Simulation summary

NiSi2 (space group Fm-3m), neutral Si-on-Ni antisite, 24-atom cell, Ni-rich
functional: DFT-PBEsol
formation energy: 3.68 eV

Mg5In (space group P-62m), neutral Mg vacancy (next to 2 In and 10 Mg), 36-atom cell, Mg-rich
functional: LAK
remark: doubtful: it includes the strain energy of another functional's geometry
formation energy: 0.57 eV

HfZr3O8 (space group P1), neutral Hf-on-Zr antisite (site 3 of 3), 36-atom cell, from the pure elements
functional: optB88-vdW
remark: doubtful: it includes the strain energy of another functional's geometry
formation energy: -0.30 eV

GeSi2N4 (space group Pm), neutral N vacancy (site 6 of 8), 28-atom cell, from the pure elements
functional: PET-OMat-S+D3(BJ) (machine-learned potential)
formation energy: 5.27 eV

monoclinic GeO<sub>8</sub>Ti<sub>3</sub> (space group Pm, No. 6), neutral point defect V<sub>O</sub> (site 4 of 8), 24-atom cell, from the pure elements
functional: r²SCAN+rVV10
remark: doubtful: it includes the strain energy of another functional's geometry
formation energy: 4.25 eV

CuAl2-type CrSb2 (space group I4/mcm), neutral Cr vacancy, 24-atom cell, Cr-rich
functional: PET-OMat-S (machine-learned potential)
formation energy: 0.16 eV

2H-tungsten diselenide (space group P6<sub>3</sub>/mmc, No. 194), neutral point defect O<sub>i</sub>, 24-atom cell, W-rich
functional: DFT (r2SCAN)
remark: doubtful: it includes the strain energy of another functional's geometry
formation energy: 0.02 eV

rhombohedral ordered In<sub>0.5</sub>Ga<sub>0.5</sub>Se (space group R3m, No. 160), neutral point defect V<sub>Ga</sub>, 28-atom cell, from the pure elements
functional: PBE+D4
remark: doubtful: it includes the strain energy of another functional's geometry
formation energy: 1.99 eV

rhombohedral Bi<sub>2</sub>GeTe<sub>4</sub> (space group R-3m, No. 166), neutral point defect Cu<sub>i</sub>, 28-atom cell, from the pure elements
functional: BLYP
remark: doubtful: it includes the strain energy of another functional's geometry
formation energy: 1.02 eV

monoclinic lanthanum yttrium oxide (space group P2/m, No. 10), neutral point defect V<sub>La</sub>, 30-atom cell, from the pure elements
functional: MACE-MPA-0 (machine-learned potential)
formation energy: 9.59 eV

Sb2Se2Te, neutral Sb-on-Se antisite in a sheet, 35-atom cell, from the pure elements
functional: DFT (LDA)
remark: doubtful: it includes the strain energy of another functional's geometry
formation energy: 1.11 eV

tetragonal ordered AlP<sub>0.5</sub>Sb<sub>0.5</sub> (space group P-4m2, No. 115), neutral point defect Al<sub>P</sub>, 32-atom cell, from the pure elements
functional: DFT (LDA)
remark: doubtful: it includes the strain energy of another functional's geometry
formation energy: 2.85 eV